DFT results

HSE run on Sr2Sc2O5 (No. 12) finished: calculated minimum direct band gap = 5.255 eV
HSE06+D3(BJ) run on HfPt4S4Se6 (C2/m), sheet, 2 layers finished: calculated minimum direct band gap = 1.470 eV
GGA-PBEsol run on Ga2Al3PAs4 (No. 44), (0 1 0) face, 8.0 Å film finished: calculated minimum direct band gap = 1.438 eV
HSE run on AcOBr (P4/nmm), (100) surface, 8.5 Å film finished: calculated minimum direct band gap = 4.958 eV
GGA-PBEsol run on β-RbSiH3, (1 0 0) face, 13.8 Å film finished: calculated minimum direct band gap = 2.356 eV
HSE run on NaN3 (R-3m), (10-10) surface, 6.3 Å film finished: calculated minimum direct band gap = 3.650 eV
HSE06+D3(BJ) run on HfTiSSe3 (No. 6), nanosheet, 1 layer finished: calculated minimum direct band gap = 0.759 eV
GGA-PBEsol run on InAl3PAs3 (No. 156), (11-20) face, 8.1 Å film finished: calculated minimum direct band gap = 1.603 eV